Simulation summary

SnZrS3Te [P3m1, no. 156] | SCAN+rVV10 | electronic DOS in a window of about ±0.2 eV centered on the Fermi energy 0.273 states/eV per atom
Y2LaNO2 [P-3m1, no. 164] | HSE06 hybrid DFT | electronic DOS in a window of about ±0.2 eV centered on the Fermi energy 0.119 states/eV per atom
intermetallic MgSn2 [C2/c, no. 15], using the MgIn2 cell parameters | DFT-LDA | calculated band gap Eg 0.0 eV
intermetallic TaPt2Ni [I-4m2, no. 119] | DFT (PBEsol) | electronic DOS in a window of about ±0.2 eV centered on the Fermi energy 0.384 states/eV per atom | average vF 4.768 10⁵ m/s | modulus of rigidity (Hill average) 110.1 GPa | isotropic Young's modulus in the Voigt–Reuss–Hill (VRH) scheme 291.6 GPa | elastic stiffness c11 373.4 GPa | elastic stiffness c12 249.9 GPa
intermetallic Sc2TiZn [P4/mmm, no. 123] | PET-MAD-S 1.6 (machine-learned potential) | ΔHf -0.1 eV per atom
tungsten sulfide (WS2) [P63mc, no. 186] | rVV10 | calculated density 7.415 g/cc | mean nearest-neighbour distance 2.453 Å | lattice parameter along the a axis 3.254 Å | c 12.11 Å | W-site bond length averaged over the 6 nearest neighbours 2.453 Å [observed: WS2 (molybdenite, P63/mmc): density = 7.7325 g/cm³ (299 K, X-ray diffraction)]
Al5N2P3 [Imm2] | r2SCAN meta-GGA | calculated density 2.695 g/cc | mean nearest-neighbour distance 2.056 Å | lattice parameter along the a axis 3.543 Å | unit cell dimension b 17.83 Å | c 4.990 Å | P-site bond length averaged over the 4 nearest neighbours 2.329 Å
intermetallic Ga3In2Bi5 [I-4m2, no. 119] | DFT (PBEsol) (remark: without LO-TO splitting) | highest Γ-point phonon frequency 180 cm-1